Calculated properties

AgCl₉K₃Mn₂ (P-3m1, trigonal) was studied in HSE06, where its computed energy gap equals 0.00 eV.
SSiTe (P2₁/c, monoclinic) was studied in r2SCAN+rVV10 shifted to the HSE06 gap, where its index of refraction at 589 nm approximately perpendicular to the bc-plane equals 2.48, its nb(589 nm) equals 2.65 and its principal refractive index at 589 nm (axis inclined 10° to c) equals 2.84.
CsF₈In₂W (P-1, triclinic) was studied in HSE06, where its largest sphere-integrated W moment magnitude equals 0.89 Bohr magnetons.
Within r2SCAN, Cr₂Na₃P₃S₁₂ (P2₁/c, monoclinic) is found to have a maximum sphere-projected spin moment of 2.72 Bohr magnetons and a ΔE (lowest non-altermagnetic order minus lowest altermagnetic order) of -0.3 meV per magnetic atom.
Pd₂ScSn₂Ta (Pmn2₁, orthorhombic) was studied in r2SCAN, where its Sc 3d PDOS per atom integrated over occupied states equals 1.8, its occupied Sc 3d band centre relative to the VBM equals -1.90 eV, its Ta 5d PDOS per atom integrated over occupied states equals 3.8, its occupied Ta 5d band centre relative to the VBM equals -2.40 eV, its Pd 4d PDOS per atom integrated over occupied states equals 9.2 and its occupied Pd 4d band centre relative to the VBM equals -4.17 eV.
Within r2SCAN, BaMg₂RhZn (P4/mmm, tetragonal) is found to have a principal EFG component Vzz at the Ba site of 0.55 ×10²¹ V/m², an asymmetry parameter of the electric field gradient at Ba of 0.00, a Ba quadrupolar coupling magnitude of 3.12 MHz, a highest-frequency Ba NQR line of 1.56 MHz, a principal EFG component Vzz at the Mg site of -3.44 ×10²¹ V/m² and an asymmetry parameter of the electric field gradient at Mg of 0.14.
Within r2SCAN, CrHfZn₁₁ (C2/m, monoclinic) is found to have a ⟨V_Bader⟩(Hf) of 16.9 Å³, a ⟨V_Bader⟩(Cr) of 12.4 Å³ and a ⟨V_Bader⟩(Zn) of 14.7 Å³.
CH2N4 (P1) was studied in r2SCAN+rVV10, where its nearest-neighbour H–N distance equals 1.06 Å, its nearest-neighbour C–H distance equals 1.08 Å, its N–N nearest-neighbor distance equals 1.29 Å and its nearest-neighbour C–N distance equals 1.32 Å.